We ran r2SCAN on Ca$_{2}$OsH$_{7}$ (Fmm2) and found that its V/N is 10.4 Å^3/atom.

When TeI (C2/m) is calculated with r²SCAN+rVV10 with independent particles and HSE06's gap, at long wavelengths, the long-wavelength birefringence in the independent-particle approximation is 0.917 and the independent-particle refractive index in the long-wavelength limit is 3.48.

When Mg$_{3}$SbI$_{3}$ (Pm$\bar{3}$m) is calculated with r²SCAN+rVV10, the formation energy is -0.84 eV atom⁻¹.

We ran a calculation of effective masses (r²SCAN on HSE06's structure, without spin-orbit coupling) on KLiCd3O4 (Cm) and found that its effective hole mass m$_{h}$* along the direction of smallest mass is 2.54 m0, its highest hole effective mass in any crystal direction is 3.97 m0, its separation ΔE between the top valence band and the next lower band at the hole band edge is 0.02 eV, its smallest splitting between the lowest and next conduction bands near the conduction band minimum is 3.69 eV, its minimum VB1–VB2 splitting over states near the VBM is 0.01 eV and its absolute CBM offset between spin channels is 0.00 eV.

We ran PBEsol on Li$_{2}$SrCu$_{2}$As$_{2}$ (R$\bar{3}$m) and found that its formation energy is -0.66 eV atom⁻¹.

We ran r²SCAN+rVV10 on PtCuIn$_{3}$Sn (R3m) and found that its formation energy is -0.31 eV atom⁻¹.

We ran HSE06 on 8H-ZnS and found that its calculated band gap is 3.39 eV. Experiment gives it a band gap of 3.83 eV (8H).

When BaLaCrS$_{4}$ (I4mm) is calculated with HSE06, the calculated direct band gap is 2.22 eV.

We ran r2SCAN on Zr$_{2}$BN (Cmcm) and found that its V/N is 12.9 Å^3/atom.

When Ti$_{2}$N$_{2}$IBr (Cmcm) is calculated with HSE06, the calculated direct band gap is 0.66 eV.

We ran r²SCAN+rVV10 on RbAsSe$_{2}$ (Cc) and found that its formation energy is -0.69 eV atom⁻¹.

When MnBr$_{3}$ (P$\bar{1}$) is calculated with HSE06, the calculated direct band gap is 1.61 eV.

When alpha-LiNH$_{2}$ is calculated with r²SCAN+rVV10, the net magnetization is 0.00 μB per atom.

We ran r²SCAN+rVV10 on CrAsTe (Pmn21) and found that its density ρ is 6.41 g/cc, its cohesive energy (E$_{coh}$) is 3.43 eV atom⁻¹ and its DOS at the Fermi level is 0.039 per eV per atom.

We ran r²SCAN, of the electrons alone, at long wavelengths on KReO$_{4}$ (I4$_{1}$/amd) and found that its optical index n is 1.534 and its optical birefringence is 0.016. Measurements on KReO4 (tetragonal, I41/a) find a refractive index of 1.643 (at 589 nm).

We ran r2SCAN on Na$_{2}$PtH$_{2}$ (I4/mmm) and found that its electrical resistivity at 300 K is 35.1 μΩ cm.

We ran r²SCAN, from the Fermi surface on Y$_{5}$In$_{2}$As (Amm2) and found that its direction-averaged plasma frequency is 1.02 eV.

When AlS$_{4}$ (I4$_{1}$/amd) is calculated with r2SCAN, the density ρ is 2.05 g/cc, the E$_{hull}$ (compound itself excluded from the hull) is 262 meV per atom, the cohesive energy (E$_{coh}$) is 3.44 eV atom⁻¹ and the DOS at the Fermi level is 0.43 per eV per atom.

When BiB$_{3}$O$_{6}$ (P2/c) is calculated with r2SCAN, the net magnetization is 0.00 μB per atom.

When HfNbH$_{3}$ (R3m) is calculated with r2SCAN, the net magnetization is 0.00 μB per atom.

We ran r2SCAN on Mg$_{2}$CuZn$_{3}$ (P6$_{3}$/mmc) and found that its V/N is 15.4 Å^3/atom.

We ran r²SCAN+rVV10 on KCd$_{4}$As$_{3}$ (R$\bar{3}$m) and found that its calculated band gap is 0.00 eV.

When Zr$_{3}$Pd$_{4}$As$_{4}$ (I$\bar{4}$2m) is calculated with r²SCAN+rVV10, the formation energy is -0.80 eV atom⁻¹.

We ran PBE on Hf$_{4}$ZnC$_{3}$ (R$\bar{3}$m) and found that its density ρ is 11.68 g/cc, its cohesive energy (E$_{coh}$) is 7.05 eV atom⁻¹ and its DOS at the Fermi level is 0.32 per eV per atom.

When orthorhombic RuTe$_{2}$ (temperature: 300) is calculated with Boltzmann equation in PET-OMAD (on a structure that the potential relaxed and DFT didn't), the mean free path above which phonons carry half of the heat at 300 K (Boltzmann transport, machine-learned potential) is 66.7 nm.

When ZnAlSbTe (Cc) is calculated with r²SCAN+rVV10, the formation energy is -0.35 eV atom⁻¹.

When BaSrNp2N6 (I222) is calculated with r2SCAN, the optical dielectric constant is 11.88, the frequency of the lowest-lying optical mode is 39 1/cm, the highest zone-centre phonon wavenumber with the longitudinal-optical (LO) correction is 850 1/cm and the vibrational frequency of strontium moving in phase with its own copies is 98 1/cm.

When CaOsB (P4/nmm) is calculated with r2SCAN, the density ρ is 6.15 g/cc, the E$_{hull}$ (compound itself excluded from the hull) is 30 meV per atom, the cohesive energy (E$_{coh}$) is 5.73 eV atom⁻¹ and the DOS at the Fermi level is 0.66 per eV per atom.

We ran G0W0 from r²SCAN on Ac2GeCl2 (P-3m1) (start: r²SCAN) and found that its minimum direct band gap E$_{g}$ (G0W0 on r2SCAN) is 1.33 eV and its smallest vertical gap minus band gap by single-shot GW on r2SCAN orbitals is 0.07 eV.

We ran r²SCAN+rVV10 on InGaS2 (Cm) and found that its ε(0) is 29.0.

When NaBi(TeO3)2 (R3) is calculated with r2SCAN, the V/N is 18.4 Å^3/atom.

We ran r²SCAN+U on Li$_{5}$VO$_{2}$F$_{4}$ (P31m) (NSP calculation) and found that its formation energy is -2.90 eV atom⁻¹.